DFT results

When trigonal ScGaCu2O4 [P-3m1] (1 + 1 superlattice) is calculated with MS0, the volume per atom is 12.0 A^3/atom.

When CdIn2GeO6 [R3] is calculated with HSE06, the computed direct band gap is 2.860 eV.

We ran SCAN on monoclinic CaAsPN4 [Cc] (remark: doubtful: it includes the strain energy of another functional's geometry) and found that its ΔH_f is -0.60 eV per atom.

When tetragonal NaIn2ClBr2 [I4/mmm] is calculated with PBEsol, the average electron effective mass is 0.34 m₀.

When Nb2Pd3 [Immm] (+1.5% uniaxial strain along [010]) is calculated with HSE06, the computed bandgap energy is 0.00 eV.

When orthorhombic Mg3ZnSe4 [Amm2] is calculated with PBEsol, the volume per atom is 25.2 A^3/atom.

When tetragonal SrPdAuSi2 [I-4m2] (-2.4% uniaxial strain along [110]) is calculated with vdW-DF2, the volume per atom is 21.2 A^3/atom.

When trigonal VInSbF6 [P3] (-1% biaxial strain in the (0001) plane) is calculated with LDA+U, the magnetization M is 0.33 μ_B/atom.

When InAl3N2As2 [P3m1] is calculated with HSE06, the volume per atom is 17.5 A^3/atom.

We ran LDA on trigonal Sn2As2STe4 [P-3m1] and found that its bulk modulus K is 48 GPa.

We ran PBEsol on orthorhombic HfTi2Re [Immm] and found that its computed bandgap energy is 0.00 eV.

When RbPbSbCl6 [P312] is calculated with r²SCANh, the computed bandgap energy is 3.87 eV.

We ran r2SCAN on hexagonal ScCuSn [P63mc] (remark: without LO-TO splitting) and found that its ω_max(Γ) is 252 cm⁻¹.

When Y2PdSi [Amm2] is calculated with PBEsol, the ΔH_f is -0.88 eV per atom.

We ran HSE06 on cubic Pt7Al [Fm-3m] (remark: doubtful) and found that its mean density of states in a window of roughly ±0.2 eV centred on E_F is 0.861 states/eV per atom.

We ran bond-order (force field) on wurtzite cadmium selenide (+1.5% uniaxial strain along [11-20]) and found that its total energy per atom referenced to zero strain is 0.958 meV per atom and its axial stress under uniaxial loading (tensile positive) is 0.804 GPa.

When tetragonal LiCuInAlTe4 [I-4] (+2% uniaxial strain along [110]) is calculated with r2SCAN, the total energy per atom referenced to zero strain is 1.830 meV per atom and the axial stress under uniaxial loading (tensile positive) is 0.959 GPa.

We ran PET-MAD-S 1.6 (machine-learned potential) on KAg2YCl6 [R-3] and found that its C44 is 5.76 GPa, its ν_VRH is 0.328, its polycrystalline P-wave velocity is 2.884 km/s, its speed of sound (shear waves, polycrystal) is 1.460 km/s and its elastic Debye temperature θ_D is 156.6 K.

When rhombohedral HgMg3TeSe3 [R3m] is calculated with r2SCAN, the average high-frequency dielectric constant is 5.668 and the n_avg (long-wavelength limit, mean over directions) is 2.381.

We ran r2SCAN on InAl3P3As [P3m1] and found that its ΔH_f is -0.60 eV per atom.

When rhombohedral CaTaN2 [R-3m] is calculated with HISS, the computed bandgap energy is 0.00 eV.

When trigonal CaYAu2Ge2 [P-3m1] is calculated with HSEsol, the computed bandgap energy is 0.00 eV.

When Sc4Al3N7 [R3m] is calculated with HSE12s, the average electron effective mass is 0.41 m₀.

We ran PBEsol+DMFT on RuNi4 [R-3m] and found that its largest persistent d-electron local moment in the paramagnet is 0.330 μ_B, its instantaneous d-shell moment (maximum over sites) is 1.558 μ_B and its quasiparticle mass renormalization is 2.077.